Task: estimate the GW (G0W0@PBE) result for monoclinic C4H6O2 (space group P2_1/c, no. 14) (under an applied pressure of 1.5 GPa).
Answer: calculated band gap 8.36 eV

Q: What does HSE06+D3 give for orthorhombic C2N2Te (space group Cmce, no. 64) (under an applied pressure of 3 GPa)?
A: The calculated band gap is 3.88 eV.

Q: What does OFR2 give for Ba2Pt4GeSb3 (space group P-4m2) (+2.4% biaxial strain in the (110) plane, other dimensions held)?
A: The calculated band gap is 0.00 eV.

Q: What does PBEsol give for monoclinic strontium magnesium nickel fluoride SrMg2NiF8 (space group P2/m, no. 10) (up-up-down spin configuration)?
A: The calculated band gap is 1.50 eV.